First-principles data

| Crystal | Symmetry | Case | Theory | Result |
|---|---|---|---|---|
| PbRhO3 | P63/mmc | on the lattice of BaRhO3 | GGA-PBEsol | reflectance at 589 nm 25.53 %; refractive index at 589 nm 2.745; extinction coefficient at 589 nm 0.848; refractive index at 193 nm 1.385 |
| CoCl3 | P-31m | - | GW (G0W0 from HSE06) | reflectance at 589 nm 12.86 %; refractive index at 589 nm 2.119; extinction coefficient at 589 nm 0.000; refractive index at 193 nm 2.372; extinction coefficient at 193 nm 1.469 |
| Pt12Rh2Ir | #87 | at 5 GPa | r2SCAN meta-GGA | reflectance at 589 nm 78.08 %; refractive index at 589 nm 2.132; extinction coefficient at 589 nm 5.394; refractive index at 193 nm 1.048; extinction coefficient at 193 nm 1.415 |
| VNbLu2O8 | #5 | - | HSE06+BSE | reflectance at 589 nm 15.87 %; refractive index at 589 nm 2.324 |
| MoNbGe2 | P-6m2 | at 5 GPa | v2-sregTM | reflectance at 589 nm 41.38 %; refractive index at 589 nm 2.654; extinction coefficient at 589 nm 2.181; refractive index at 193 nm 1.960; extinction coefficient at 193 nm 2.077 |
| Mg2AgO6Cl | R3 | - | GGA-PBEsol | reflectance at 589 nm 14.43 %; refractive index at 589 nm 1.486; extinction coefficient at 589 nm 0.875; refractive index at 193 nm 1.856; extinction coefficient at 193 nm 0.766 |
| CrB-type niobium monoboride | #63 | +0.75% biaxial strain in the (001) plane | GGA-PBEsol | reflectance at 589 nm 52.63 %; refractive index at 589 nm 3.216; extinction coefficient at 589 nm 3.063; refractive index at 193 nm 2.010; extinction coefficient at 193 nm 2.453 |
| Tl4Sc2InLuSe8 | #12 | at 0.5 GPa | r2SCAN meta-GGA | reflectance at 589 nm 31.62 %; refractive index at 589 nm 3.555; extinction coefficient at 589 nm 0.213; refractive index at 193 nm 1.175; extinction coefficient at 193 nm 2.048 |